Calculated properties

Compound; System; Method; Remark; in-plane surface stress τ in the direction of the 4.75 Å cell vector (positive in tension) [N/m]; in-plane surface stress normal to the 4.75 Å lattice vector (positive = tensile) [N/m]; Absolute shear surface stress along the 4.75 Å lattice vector [N/m]
freestanding rutile-type SnO₂ (P42/mnm) nanosheet with (001) faces and a thickness of 8 cation layers; bare surfaces; r2SCAN+rVV10; not checked against measurements; 2.65; 2.65; 0.00